The (0 0 1) face of SrCa2Ir in Cmcm, No. 63 (4.6 Å slab) was studied in r2SCAN+SOC, where its WF equals 2.7 eV.
The (10-10) surface of CeNiZn in P-62m (5.9 Å film) was studied in DFT-PBEsol, where its WF equals 2.8 eV.
Within mBEEF, a neutral Cl-on-S antisite defect in a sheet of AlSCl (supercell of 36 atoms) (remark: doubtful) is found to have a WF of 4.2 eV.
The (1 0 0) face of ZrNi5B2 in Immm, No. 71 (8.4 Å slab) was studied in HSE03, where its WF equals 4.4 eV.
The (1 1 0) face of PtCuAl in F-43m, No. 216 (10.2 Å slab) was studied in optB88-vdW, where its WF equals 4.8 eV.
Within HSE12, the (10-11) face of β-Po (13.1 Å slab) is found to have a WF of 4.7 eV.
Within BEEF-vdW, the (100) surface of Ni4CuSn in C2/m (11.5 Å film) is found to have a WF of 4.7 eV.
Within DFT-PBEsol, the (0 1 0) face of Ca2Pd2Bi in C2/c, No. 15 (5.6 Å slab) is found to have a WF of 3.6 eV.
Within r2SCAN+D4, the (1 0 0) face of GaAl2PAs2 in Immm, No. 71 (7.2 Å slab) (remark: doubtful) is found to have a WF of 5.0 eV.
The (11-20) face of BaPtZn in P-6m2, No. 187 (13.2 Å slab) was studied in DFT-HSE06 (remark: doubtful), where its WF equals 2.7 eV.
Within DFT-HSE06, the (1 0 0) face of YMn2Si2 in I4/mmm, No. 139 (7.7 Å slab) (remark: doubtful) is found to have a WF of 4.1 eV.
Within DFT-PBEsol, a (001) film of MgRuO4 (~8 Å thick ({101} of the parent tetragonal lattice), outermost O replaced by S) is found to have a WF of 5.8 eV.